reaction [HfF3(OH)3]²⁻ + HF ⇌ [HfF4(OH)2]²⁻ + H2O in aqueous solution by ωB97M-V/C-PCM//B3LYP-D4 with no outer waters (remark: not checked against measurements, and ωB97M-V/SMD's mean absolute error on binding constants is 8.1 log units) -> logarithmic equilibrium constant log K at 25 °C 14.4